First-principles data

compound & system & method & remark & relative energy of the final state (zero = neutral passivated site alone + H₂O gas) [eV] \\
\hline
Ge dangling bond back-bonded to three Ge atoms near the Al₂O₃/Ge(001) interface & 0.7 Å into the Ge from interface 1, the upper (001) face of Ge against Al2O3, total charge 0, reaction: Ge-H + H2O → Ge-OH + H2 & RPBE & one path at one site in one model; an end point may not be fully relaxed; not checked against measurements & 1.15 \\
Si dangling bond back-bonded to three Si atoms near the HfO₂/Si(001) interface & 0.7 Å into the Si from interface 2, the lower (001) face of Si against HfO2, total charge 0, reaction: Si-Cl + H2O → Si-OH + HCl & r²SCAN & one path at one site in one model; an end point may not be fully relaxed; the path dips below its end; not checked against measurements & -0.02 \\